Simulation summary

[r2SCAN+rVV10] Sc2O3 [R-3c]: formation energy = -3.88 eV/atom [measured: Sc2O3 (Ia-3): formation enthalpy = -1906.7 kJ/mol (298 K)]